We ran MACE-MPA-0+D3(BJ) (machine-learned potential) on CdHgTe2 (P3m1) and found that its lowest optical phonon frequency at Γ (imaginary shown as negative) is 22.17 cm^-1.

When tetragonal GaCuO2 (P4mm) is calculated with PBE+D3(BJ), the lowest optical phonon frequency at Γ (imaginary shown as negative) is 82.85 cm^-1.